DFT results

* trigonal GaAlNP(11-20) [No. 156], 7.0 Å film: PBEsol ionization energy 5.4 eV
* tetragonal Tl$_2$ZnF$_4$(100) [No. 139], 4.1 Å film: r2SCAN ionization energy 6.8 eV
* rhombohedral AcGaF$_6$(11-20) [No. 166], 10.7 Å film: r²SCAN+D4 ionization energy 9.4 eV
* rhombohedral BiSbSeTe$_2$ [No. 166], isolated sheet, 2 layers: r²SCAN+D3(BJ) ionization energy 5.2 eV
* orthorhombic HfSn$_2$GeO$_8$(001) [No. 71], 10.0 Å film: mBEEF ionization energy 7.4 eV
* CaMnCl6, neutral calcium vacancy (V_Ca) in a sheet, 32 atoms/cell: HSE06 ionization energy 8.2 eV
* tetragonal double perovskite barium holmium tantalate(100), 5.9 Å film: HSE06 ionization energy 5.6 eV
* monoclinic Li$_2$CaI$_4$(110) [No. 12], 13.0 Å film: HISS+SOC ionization energy 7.3 eV
* pyrite-type SiN$_2$(110), 4.7 Å film: LDA ionization energy 5.5 eV
* trigonal Mg$_2$CdHgSe$_4$(11-20) [No. 156], 8.6 Å film: N12 ionization energy 5.5 eV
* triclinic InSeO3F (100) [P-1], 8.2 Å thick layer: LDA ionization energy 7.9 eV
* CaO [P63/mmc], (10-11) surface, 8.3 Å film: PBEsol ionization energy 5.2 eV